Computed values

We ran LAK on r2SCAN geometries on an In atom (bonded to 6 O; 3.39 Å from the defect) at an O vacancy holding two H (charge 0; as two H on metals; the missing O was bonded to 3 In and 1 Ga; nearest metals Ga at 2.1 Å, In at 2.2 Å, In at 2.2 Å, In at 2.3 Å and In at 3.6 Å) in amorphous In-Ga mixed oxide with a molar In-to-Ga ratio of 3:1 (remark: such values missed their lab check, which had only other elements; a learned potential made the glass) and found that its ¹¹⁵In quadrupolar coupling constant C_Q is 238 MHz.
When a Ti-on-Mg substitution (TiMg) in MgZnSe2 (magnesium zinc selenide) in P-4m2 (ordered alloy) is calculated with DD-RSH-CAM (remark: less sure for a partly filled d or f shell; this method missed its lab check), the (2+/1+) double donor level above the valence band is 0.49 eV, the (2+/1+) double donor level below the conduction band is 3.27 eV, the (1+/0) donor level above the valence band is 1.98 eV and the (1+/0) donor level below the conduction band is 1.77 eV.